Calculated properties

When the (10-10) facet of potassium bismuth sulfide (KBiS2) [P-3m1, no. 164] (slab thickness = 10.5 Å) is calculated with TPSS, the CBM depth below vacuum is 3.30 eV.

We ran HSE06 on the (010) facet of cesium tin mercury telluride (Cs2SnHg2Te4) [C2/m, no. 12] (slab thickness = 9.4 Å) and found that its CBM depth below vacuum is 2.80 eV.

When the (11-20) facet of cadmium mercury oxide (Cd2HgO3) [R-3m, no. 166] (slab thickness = 6.8 Å) is calculated with HISS+SOC, the CBM depth below vacuum is 3.68 eV.

When the (11-20) facet of rubidium potassium sodium arsenide (RbK3Na2As2) [P3m1, no. 156] (slab thickness = 5.3 Å) is calculated with HISS, the CBM depth below vacuum is 1.77 eV.

When the MgCd3S2Se2(11-20) surface [R3m, no. 160] (slab thickness = 6.3 Å) is calculated with HSE03, the CBM depth below vacuum is 3.68 eV.

When the (010) surface of MgHg2S3 [Imm2] (6.1 Å film) is calculated with HSE06, the CBM depth below vacuum is 4.06 eV.

We ran r2SCAN on the (0001) surface of Ag2ZrCl6 [R-3] (5.8 Å film) and found that its CBM depth below vacuum is 4.51 eV.

We ran r2SCAN on the (001) facet of indium vanadium oxide (In2VO5) [Cmcm, no. 63] (slab thickness = 15.4 Å) and found that its CBM depth below vacuum is 5.18 eV.

We ran HISS+SOC on a (010) film of Li2TlCl3 (about 8 Å thick (on the ordered crystal's own axes), with Cs for the outermost Tl) and found that its CBM depth below vacuum is 1.45 eV.

When the (100) surface of In4GaP5 [I-4m2] (6.1 Å film) is calculated with PBEsol, the CBM depth below vacuum is 4.79 eV.

When the Cd3Zn2S2Se3(11-20) surface [R3m, no. 160] (slab thickness = 4.1 Å) is calculated with r2SCAN, the CBM depth below vacuum is 3.56 eV.

We ran LDA on the CdZn4Se2Te3(11-20) surface [R3m, no. 160] (slab thickness = 6.3 Å) and found that its CBM depth below vacuum is 3.89 eV.

When a neutral vacant O site (2-fold site) in a sheet of hafnium molybdenum oxide (HfMo2O8) (33-site supercell) is calculated with HSE06, the CBM depth below vacuum is 5.16 eV.

When a thin film exposing the (11-20) face of CdInSbSe (slab thickness of about 9 Å, indexed in the ordered cell, Sb atoms nearest the surface replaced with Bi) is calculated with PBEsol+D3, the CBM depth below vacuum is 3.80 eV.

We ran rMS-RPBEl on the CdZn2STe2(100) surface [I-4m2, no. 119] (slab thickness = 4.2 Å) and found that its CBM depth below vacuum is 3.21 eV.

When a two-dimensional crystal of lithium zinc chloride (LiZnCl3) [C2/m, no. 12] (N = 2 layers) is calculated with HSE06+D3, the CBM depth below vacuum is 2.76 eV.